First-principles data

When randomly placed Cu atoms on Ta sites in Ta2N (space group P-3m1) (12.1 per 100 lattice sites, or 18% of the Ta sites) is calculated with LDA on PBEsol geometries, the density of states at the Fermi level is 0.38 states/(eV atom).